When the gas-phase negative-ion formation process SiH + e⁻ → H + Si⁻ is calculated with B2GP-PLYP-D3(BJ)//ωB97X-D3(BJ) (remark: not checked against measurements), the thermochemical threshold energy at 0 K is 1.73 eV.
We ran HSE06 on r2SCAN geometries on 1.56 at.% Al-substituted Ge (Fd-3m, impurity density 6.8×10²⁰ cm⁻³) (periodic array of neutral dopants, at the undoped r2SCAN lattice, no spin-orbit coupling, conduction band edge taken at L) (remark: not checked against measurements) and found that its shift of the valence band edge on doping (aligned at the host's cores) is 0.092 eV, its spectral weight kept by the valence band edge is 98 %, its share of the valence band edge on Al is 1.2 %, its shift of the conduction band edge on doping (aligned at the host's cores) is 0.060 eV, its spectral weight kept by the conduction band edge is 96 % and its share of the conduction band edge on Al is 0.5 %.
When an O atom (neighbours Zn at 2.09 Å (which has 4 O), Ga at 2.12 Å (4 O), In at 2.16 Å (5 O), Zn at 2.32 Å (5 O); 2.39 Å from the defect) at an O vacancy (charge +1; the missing O was bonded to 2 Ga and 1 Zn; nearest metals Ga at 1.5 Å, Ga at 1.6 Å, Zn at 3.0 Å, Zn at 3.1 Å and Zn at 3.5 Å) in amorphous multicomponent oxide with In, Ga and Zn cations in a mole ratio of 1:3:6 is calculated with HSE06 on r2SCAN geometries (remark: a learned potential made the glass; this form is never the stable one in HSE06), the net s spin on the atom (in its PAW sphere) is 0.012 electrons and the net p spin on the atom (in its PAW sphere) is 0.080 electrons.
When the elementary step Al(CH₃)₂F* + * → Al(CH₃)₂* + F* on Mo(110) is calculated with harmonic transition-state theory on rev-vdW-DF2 (remark: this method missed its lab check on barriers; a pose with a barely broken bond is lower), the log10 of the forward rate constant in s⁻¹ (200 °C) is 7.6, the log10 of the forward rate constant in s⁻¹ (300 °C) is 8.6 and the log10 of the forward rate constant in s⁻¹ (400 °C) is 9.3.